SbAs3Se6 [No. 11] | GLLB-SC | m_e* 0.26 m_e
Li2TlAsI6 [No. 148] | DFT-LDA (remark: doubtful: it includes the strain energy of another functional's geometry) | ΔE_f -0.97 eV/atom
ScIn2YN4 [No. 25] | optB88-vdW | computed smallest direct gap 1.720 eV
CuAgSbO3 [Pc], at 2.5 GPa | GGA-PBEsol | volume per atom 12.6 Å³ per atom
MnFe3Co3 [No. 42], +2.4% strain along [010], no Poisson relaxation | GGA-PBEsol | density of electronic states g(E) within roughly 0.2 eV on either side of the Fermi level 1.136 states/eV per atom | spin polarization around the Fermi energy -19.07 % | highest spin magnetic moment among all atomic sites 2.618 μB | total energy per atom referenced to zero strain 6.893 meV/atom | uniaxial tensile stress (negative in compression) 8.658 GPa
Na2ScCrSe4 [No. 10], parallel spins | HSE | computed band-gap energy 1.35 eV
Ca2YS3 [P-3m1] | GGA-PBEsol | computed band-gap energy 0.00 eV
Sc6As3Sb2Bi [No. 12] | BEEF-vdW | computed band-gap energy 0.00 eV
K2Ge2F4ICl [No. 6] | HSE (remark: doubtful) | m_e* 0.94 m_e
TlPbI2Br [No. 47] | r²SCAN | hole effective mass m_h* harmonically averaged over directions 0.380 m_e
NbAu2Zn [No. 225] | GGA-PBEsol | ΔE_f -0.08 eV/atom
Li2HgGeS3Se [Cc] | GGA-PBEsol (remark: doubtful) | hole effective mass m_h* harmonically averaged over directions 0.468 m_e
SnPb3SSe3 [I4mm] | BLYP | ΔE_f -0.57 eV/atom
Rb2AsSnH [P21/m] | GGA-PBEsol | B_0 19 GPa
HgZn4S2Te3 [Cm], -0.75% biaxial strain in the (001) plane | r²SCAN | m_e* 0.12 m_e
Co5Au [Cmmm] | GGA-PBEsol | volume per atom 11.5 Å³ per atom